Computed values

We ran rev-vdW-DF2 on gallium substituting for germanium in Cu5Ge (space group R32) (1 out of 4) and found that its DOS within ~0.4 eV of E_F is 0.279 states/eV per atom.